First-principles data

Cu<sub>4</sub>TeSe<sub>5</sub> (Pmmn), sulfur atom occupying a selenium lattice site (S<sub>Se</sub>) (next to 4 Cu), 1 in 20
functional: DFT (PBEsol)
density of states within about 0.4 eV of the Fermi level: 0.552 states/eV per atom

CsCuCdS<sub>2</sub> (Cmme)
functional: PET-OMAD-S (machine-learned potential)
energy of formation: -0.7 eV per atom

YAgSSe (R-3m)
functional: hybrid DFT (HSE06)
volume: 23 Å³ per atom

HfZrSnN (P-6m2), neutral antisite zirconium on the hafnium sublattice (Zr<sub>Hf</sub>), 32-atom cell, from the pure elements
functional: DFT (r2SCAN)
defect formation energy: -0.3 eV

Hf3GaN (Cmcm), neutral N vacancy, 30-atom cell
functional: DFT (PBEsol)
density of states within about 0.4 eV of the Fermi level: 0.597 states/eV per atom

Pt<sub>4</sub>TiSi<sub>3</sub> (Cmm2)
functional: hybrid DFT (HSE06)
calculated band gap: 0.0 eV

MnTe<sub>2</sub>S<sub>6</sub> (C2/m), sheet, 1 layer
functional: HSEsol
ionization potential: 5.9 eV

LaSc<sub>2</sub>Al<sub>3</sub>(110) slab (P4/mmm), 4.9 Å film
functional: HSE12s+SOC
density of states within about 0.2 eV of the Fermi level: 0.570 states/eV per atom

Mg<sub>7</sub>InCu<sub>2</sub>Ga<sub>2</sub> (I222), close pair
functional: DFT (r2SCAN)
shortest distance between the two In atoms: 2.956 Å

Cs<sub>2</sub>Mn<sub>3</sub>Te<sub>4</sub> (Ibam)
functional: r²SCAN+rVV10
remark: not the ground state
largest spin moment on one atom: 4.588 μB

Y<sub>2</sub>Sc<sub>2</sub>CSn<sub>2</sub>(100) slab (I4/mmm), 11.2 Å film
functional: DFT (r2SCAN)
work function: 3.5 eV

Nb2Pt9Au (P4/mmm), neutral Pt vacancy (site 1 of 4), 24-atom cell, from the pure elements
functional: rev-vdW-DF2
remark: doubtful: it includes the strain energy of another functional's geometry
defect formation energy: 1.3 eV

Y<sub>8</sub>SiTe<sub>3</sub>Se<sub>3</sub> (R-3m), neutral silicon self-interstitial (Si<sub>i</sub>), 30-atom cell
functional: hybrid DFT (HSE06)
density of states within about 0.4 eV of the Fermi level: 0.353 states/eV per atom

TaRuCuPt<sub>3</sub> (R3m)
functional: DFT (r2SCAN)
density of states within about 0.4 eV of the Fermi level: 0.854 states/eV per atom
highest zone-centre vibration of the computed cell: 373.5 cm⁻¹

ScOF (P41212), Cl substituting for O, 12.5% Cl
functional: BEEF-vdW
calculated widest gap near the Fermi level: 4.044 eV
calculated gap between filled and empty levels: 0.000 eV

RbTiSe<sub>2</sub>, (001) film, about 8 Å thick (on the ordered crystal's own axes)
functional: hybrid DFT (HSE06)
electron affinity: 3.5 eV

alpha-Zn<sub>3</sub>V<sub>2</sub>O<sub>8</sub>, platinum atom occupying a vanadium lattice site (Pt<sub>V</sub>), 1 in 4
functional: DFT (r2SCAN)
net spin moment of the cell: 1 μB
largest spin moment on one atom: 0.340 μB

HfZrVN<sub>3</sub>(010) slab (Imm2), 8.9 Å film
functional: mBEEF
remark: doubtful: it includes the strain energy of another functional's geometry
surface energy: 1.4 J/m²

Pt3Ni5 (P4/mmm), (110) surface, 7.5 Å film
functional: DFT (PBEsol)
work function: 5.3 eV

TiVO4 (Pmma)
functional: WC
density of states within about 0.4 eV of the Fermi level: 0.411 states/eV per atom
spin polarisation near the Fermi level: 80.39 %
largest spin moment on one atom: 0.926 μB

MgZrPdCu (F-43m), (110) surface, 13.6 Å film
functional: mBEEF
remark: doubtful: it includes the strain energy of another functional's geometry
surface energy: 1.4 J/m²

MnAl<sub>5</sub> (P-62m), neutral manganese vacancy defect (Vac<sub>Mn</sub>), 36-atom cell
functional: r²SCAN+rVV10
remark: doubtful: the moment doesn't fit the electron count, so bands are partly filled on this k-mesh
net spin moment of the cell: 4.349 μB
largest spin moment on one atom: 2.679 μB

Cu<sub>2</sub>ZnSiSe<sub>2</sub>Te<sub>2</sub> (Fmm2), neutral selenium vacancy defect (Vac<sub>Se</sub>), 32-atom cell, from the pure elements
functional: DFT (PBEsol)
defect formation energy: 2.6 eV

MgVO<sub>3</sub>(010) slab (Cmcm), 15.2 Å film
functional: hybrid DFT (HSE06)
surface energy: 0.8 J/m²